crystal & symmetry & functional & result & expt. \\
\hline
ScRhPdSb & F$\bar{4}$3m & r²SCAN & calculated band gap 0.00 eV & - \\
Pb$_5$S$_2$I$_6$ & C2/m & GGA-PBE & density ρ 6.09 g/cm^3; energy relative to competing phases 23 meV atom⁻¹; atomisation energy per atom 2.82 eV per atom & density = 6.61 g/cm³ (monoclinic) \\